Calculated properties

Formula  Case  Functional  Remark  Result
Zn6 supported on 4H-SiC(0001) with one H bonded to every surface Si atom  minimum-energy configuration found, non-reacted with the surface  DFT (PBEsol)  the same calculation in r2SCAN+rVV10 missed its lab check; a larger cell may hold a lower, longer shape  cluster binding energy per atom vs. separated adatoms on the surface (positive = bound) 0.40 eV; reaction energy for cluster(N) → cluster(N−1) + isolated adatom, all adsorbed 0.53 eV; formation energy per atom with respect to bulk metal 1.14 eV; average binding energy per atom of the supported cluster, free-atom reference (positive = bound) 0.44 eV; splitting energy into 4-atom + 2-atom adsorbed clusters 0.71 eV; splitting energy into 3-atom + 3-atom adsorbed clusters 0.95 eV
a 4-atom Sb cluster on Ir(111)  lowest form found, unreacted with the surface  RPBE  the same calculation in r2SCAN+rVV10 missed its lab check  cluster binding energy per atom vs. separated adatoms on the surface (positive = bound) -0.15 eV; reaction energy for cluster(N) → cluster(N−1) + isolated adatom, all adsorbed -0.31 eV; average binding energy per atom of the supported cluster, free-atom reference (positive = bound) 3.84 eV; splitting energy into 2-atom + 2-atom adsorbed clusters -0.42 eV
W_3/m-WO3(001) (clean surface)  minimum-energy configuration found, non-reacted with the surface  r2SCAN+rVV10  this method missed its lab check; may include a change of the surface itself; an atom lies within the surface; includes the cost of raising sunken adatoms to the surface; rests on an intact structure that is metastable against reacting with the surface  cluster binding energy per atom vs. separated adatoms on the surface (positive = bound) -0.53 eV; reaction energy for cluster(N) → cluster(N−1) + isolated adatom, all adsorbed -0.31 eV
Ru_2 supported on Ge(100)(2×1)-H, two H per dimer (one on each dimer atom)  lowest energy found, reactions with the surface allowed  DFT (PBEsol)  the same calculation in r2SCAN+rVV10 missed its lab check; an atom lies within the surface; it reacts with the surface, and a lower structure may well be missing  cluster binding energy per atom vs. separated adatoms on the surface (positive = bound) 0.25 eV; formation energy per atom with respect to bulk metal 1.67 eV
a 2-atom Cu cluster on bare C54-TiSi2(001)  lowest form found, including any reaction with the surface  RPBE  the same calculation in r2SCAN+rVV10 missed its lab check; may include a change of the surface itself; it reacts with the surface, and a lower structure may well be missing; the thin slab distorts; the surface is metastable, as it has a lower form  cluster binding energy per atom vs. separated adatoms on the surface (positive = bound) -0.12 eV
Nb_6 cluster on the clean GaN(10-10) surface  minimum-energy configuration found, non-reacted with the surface  r2SCAN+rVV10  this method missed its lab check; the intact adatom is only metastable; a larger cell may hold a lower, longer shape; rests on an intact structure that is metastable against reacting with the surface; the program warned about an electronic state; the flat form isn't level  cluster binding energy per atom vs. separated adatoms on the surface (positive = bound) 0.59 eV; reaction energy for cluster(N) → cluster(N−1) + isolated adatom, all adsorbed 0.75 eV
a 5-atom Ti cluster on Pt(111)  lowest form found, unreacted with the surface  RPBE  the same calculation in r2SCAN+rVV10 missed its lab check; a larger cell may hold a lower, longer shape  cluster binding energy per atom vs. separated adatoms on the surface (positive = bound) -0.83 eV; formation energy per atom with respect to bulk metal -0.68 eV; average binding energy per atom of the supported cluster, free-atom reference (positive = bound) 5.49 eV
a 5-atom Mn cluster on monolayer MoSe2  lowest form found, unreacted with the surface  DFT (PBEsol)  the same calculation in r2SCAN+rVV10 missed its lab check; rests on an intact structure that is metastable against reacting with the surface; its magnetic state differs between methods  cluster binding energy per atom vs. separated adatoms on the surface (positive = bound) 1.20 eV; reaction energy for cluster(N) → cluster(N−1) + isolated adatom, all adsorbed 2.08 eV; average binding energy per atom of the supported cluster, free-atom reference (positive = bound) 2.30 eV; splitting energy into 3-atom + 2-atom adsorbed clusters 2.81 eV
Nb_2 cluster on the clean InP(110) surface  lowest energy found, reactions with the surface allowed  DFT (PBEsol)  the same calculation in r2SCAN+rVV10 missed its lab check; may include a change of the surface itself; an atom lies within the surface; the lowest form lies wholly beneath the top layer; it reacts with the surface, and a lower structure may well be missing  cluster binding energy per atom vs. separated adatoms on the surface (positive = bound) 0.59 eV
cluster of 4 Zn atoms on adsorbate-free Si(100) in the p(2×2) buckled-dimer reconstruction  minimum-energy configuration found, non-reacted with the surface  HSE06+D3(BJ)//r2SCAN+rVV10  the same calculation in r2SCAN+rVV10 missed its lab check  cluster binding energy per atom vs. separated adatoms on the surface (positive = bound) 0.22 eV; average binding energy per atom of the supported cluster, free-atom reference (positive = bound) 1.53 eV; splitting energy into 2-atom + 2-atom adsorbed clusters 0.23 eV
Ag_5 supported on the 0.5 ML (2×1) phase of O chemisorbed in the threefold hollows of Mo(110)  minimum-energy configuration found, non-reacted with the surface  RPBE  the same calculation in r2SCAN+rVV10 missed its lab check; a larger cell may hold a lower, longer shape; a cluster changed between flat and heaped in this method; the flat form isn't level  cluster binding energy per atom vs. separated adatoms on the surface (positive = bound) 0.10 eV; reaction energy for cluster(N) → cluster(N−1) + isolated adatom, all adsorbed 0.17 eV; formation energy per atom with respect to bulk metal 0.42 eV; average binding energy per atom of the supported cluster, free-atom reference (positive = bound) 1.60 eV
a 2-atom Al cluster on β-Si3N4(10-10) with 4.5 NH2 and 4.5 NH per nm²  lowest form found, unreacted with the surface  rev-vdW-DF2  the same calculation in r2SCAN+rVV10 missed its lab check; may include a change of the surface itself  cluster binding energy per atom vs. separated adatoms on the surface (positive = bound) 0.43 eV; reaction energy for cluster(N) → cluster(N−1) + isolated adatom, all adsorbed 0.85 eV